Calculated properties

Calculations on interstitial chlorine diffusion in cubic CHf in Fm$\bar{3}$m (Cl on the C site with that atom kicked out in the ground state, at the highest saddle point for 3D diffusion, where Cl has 4 C and 3 Hf neighbors) with r²SCAN yield a vibrational energy ħω of Cl in the fixed host (lower of two modes across the path) of 57 meV and a vibrational energy ħω of Cl in the fixed host (higher of two modes across the path) of 57 meV.